First-principles data

We ran r2SCAN meta-GGA on Ac2SnO (P3121) and found that its density is 7.26 g/cm³, its energy above competing phases is 40 meV/atom and its cohesive energy is 5.25 eV/atom.
When Lu2Cr3O12 (Pbcn) is calculated with r2SCAN meta-GGA, the density is 3.84 g/cm³, the energy above competing phases is -87 meV/atom and the cohesive energy is 5.59 eV/atom.
We ran r2SCAN meta-GGA on CsOs8Si6As2 (P4/mmm) and found that its density is 11.81 g/cm³, its energy above competing phases is 96 meV/atom, its cohesive energy is 6.12 eV/atom and its states at Fermi level is 0.41 per eV per atom.
When CaSnSe2 (I41/amd) is calculated with r2SCAN+rVV10, the density is 4.95 g/cm³ and the cohesive energy is 4.14 eV/atom.
When Ta2FeAl3 (P63/mmc) is calculated with r2SCAN meta-GGA, the density is 9.32 g/cm³, the energy above competing phases is -40 meV/atom, the cohesive energy is 5.58 eV/atom and the states at Fermi level is 0.36 per eV per atom.
We ran r2SCAN meta-GGA on MoO3 (I41/a) and found that its density is 3.93 g/cm³, its energy above competing phases is 69 meV/atom and its cohesive energy is 5.54 eV/atom. Experimentally, MoO3 (Pnma) has a density of 4.7 g/cm³ (298 K). Experimentally, MoO3 (orthorhombic, Pnma) has a cohesive energy of 2136 kJ/mol, or 5.535 eV per atom (atomization energy at 0 K).
When Co39Ni40 (I4/m) is calculated with r2SCAN meta-GGA, the density is 9.11 g/cm³, the energy above competing phases is 33 meV/atom, the cohesive energy is 4.68 eV/atom and the states at Fermi level is 0.68 per eV per atom.
When Ti5Nb4Pt6B18 (P-3m1) is calculated with r2SCAN meta-GGA, the density is 9.69 g/cm³, the energy above competing phases is 65 meV/atom and the cohesive energy is 6.69 eV/atom.
When Fe4Sb5Te3 (P1) (spin-paired calculation) is calculated with r2SCAN meta-GGA, the density is 8.25 g/cm³, the cohesive energy is 3.11 eV/atom and the states at Fermi level is 0.66 per eV per atom.
We ran r2SCAN meta-GGA on NbMoCo2Si2 (Pmn21) and found that its density is 7.86 g/cm³, its energy above competing phases is 5 meV/atom, its cohesive energy is 5.69 eV/atom and its states at Fermi level is 0.50 per eV per atom.
We ran r2SCAN meta-GGA on Pb2WO5 (C2/m) and found that its density is 7.98 g/cm³, its energy above competing phases is 5 meV/atom and its cohesive energy is 5.35 eV/atom.
When Sr2CaWO6 (P21/c) is calculated with r2SCAN meta-GGA, the density is 5.93 g/cm³, the energy above competing phases is -38 meV/atom and the cohesive energy is 6.13 eV/atom.
We ran r2SCAN meta-GGA on Ca2(O2)(OH)2 (R-3m) and found that its density is 2.54 g/cm³, its energy above competing phases is 51 meV/atom and its cohesive energy is 4.55 eV/atom.
We ran r2SCAN+rVV10 on Mg2HgZn2Se5 (I-4m2) and found that its density is 5.13 g/cm³, its energy above competing phases is 27 meV/atom and its cohesive energy is 3.06 eV/atom.
We ran r2SCAN+U on ilmenite-type CuVO3 (R-3) and found that its density is 5.47 g/cm³ and its energy above competing phases is 16 meV/atom.
We ran r2SCAN meta-GGA on Ag2BiCu4O8 (P2/c) and found that its density is 7.05 g/cm³, its energy above competing phases is 75 meV/atom, its cohesive energy is 3.72 eV/atom and its states at Fermi level is 0.20 per eV per atom.
We ran r2SCAN meta-GGA on HgBeF4 (I41/a) and found that its density is 7.07 g/cm³, its energy above competing phases is 8 meV/atom and its cohesive energy is 3.85 eV/atom.
We ran r2SCAN meta-GGA on Ce2Ir3Al9 (Cmcm) and found that its density is 7.69 g/cm³, its energy above competing phases is -114 meV/atom, its cohesive energy is 5.30 eV/atom and its states at Fermi level is 0.53 per eV per atom.
We ran r2SCAN meta-GGA on LaInS3 (Pnma) and found that its density is 4.92 g/cm³, its energy above competing phases is 20 meV/atom and its cohesive energy is 4.67 eV/atom. Measurements on LaInS3 (orthorhombic, Pbam) find a density of 4.73 g/cm³ (directly measured density).
When rock-salt ScN (Fm-3m) is calculated with r2SCAN meta-GGA, the density is 4.30 g/cm³ and the cohesive energy is 6.58 eV/atom. When it is measured, the density is 4.21 g/cm³ (cubic, theoretical (fully dense) density) and the cohesive energy is 6.7 eV per atom (rock-salt).
When TlBr (Cmcm) is calculated with r2SCAN+rVV10, the density is 7.22 g/cm³, the energy above competing phases is 9 meV/atom and the cohesive energy is 2.86 eV/atom. Experimentally, TlBr (CsCl type, Pm-3m) has a cohesive energy of 2.389 eV per atom. Experimentally, TlBr (Pm-3m) has a density of 7.56 g/cm³ (300 K).
We ran rev-vdW-DF2 on La2Nd4SiTe5 (P-3m1) and found that its density is 6.64 g/cm³, its energy above competing phases is 65 meV/atom and its states at Fermi level is 0.47 per eV per atom.
When Ta3Sn2C2 (R-3m) is calculated with r2SCAN meta-GGA, the density is 12.36 g/cm³, the energy above competing phases is 168 meV/atom, the cohesive energy is 6.86 eV/atom and the states at Fermi level is 0.39 per eV per atom.
We ran r2SCAN meta-GGA on VW12Pb (I4/mmm) and found that its density is 17.54 g/cm³, its energy above competing phases is 100 meV/atom, its cohesive energy is 7.30 eV/atom and its states at Fermi level is 0.42 per eV per atom.
When Li2BiSbO6 (P2221) is calculated with r2SCAN meta-GGA, the density is 6.35 g/cm³, the energy above competing phases is 17 meV/atom and the cohesive energy is 4.09 eV/atom.
When Nb4W2AgBi (Cmcm) is calculated with r2SCAN meta-GGA, the density is 11.23 g/cm³, the energy above competing phases is 115 meV/atom, the cohesive energy is 5.79 eV/atom and the states at Fermi level is 0.76 per eV per atom.
We ran r2SCAN+rVV10 on Mg2MnN2 (C2/m) and found that its density is 3.71 g/cm³, its energy above competing phases is 110 meV/atom and its cohesive energy is 4.09 eV/atom.
We ran r2SCAN meta-GGA on Zr11TiSn6 (P-31m) and found that its density is 7.43 g/cm³, its cohesive energy is 5.33 eV/atom and its states at Fermi level is 0.159 per eV per atom.
We ran r2SCAN+rVV10 on SbTe2F6 (P-1) and found that its density is 4.90 g/cm³, its energy above competing phases is 54 meV/atom and its cohesive energy is 3.47 eV/atom.
When Ni2Cu5Sn4Ge2Sb2 (P-3m1) is calculated with r2SCAN meta-GGA, the density is 7.99 g/cm³, the cohesive energy is 3.63 eV/atom and the states at Fermi level is 0.351 per eV per atom.
We ran r2SCAN+rVV10 on Ca5Te3 (I4/mmm) and found that its density is 3.35 g/cm³, its energy above competing phases is 93 meV/atom, its cohesive energy is 3.68 eV/atom and its states at Fermi level is 0.28 per eV per atom.
When MnAlB4 (Pbam) is calculated with r2SCAN meta-GGA, the density is 4.12 g/cm³, the cohesive energy is 5.34 eV/atom and the states at Fermi level is 0.15 per eV per atom.